Neutral interstitial nitrogen in FeSi-type PtAl (32-atom cell, from the pure elements) was studied in DFT (r2SCAN) (remark: doubtful: it includes the strain energy of another functional's geometry), where its ΔE_f equals 2.44 eV.
The (11-20) surface of L11 CuNi (R-3m) (5.0 Å film) was studied in DFT (PBEsol), where its average distance from each atom to its closest neighbor equals 2.397 Å, its distance between the top and bottom atomic planes of the slab equals 3.660 Å and its smallest interatomic separation equals 2.372 Å.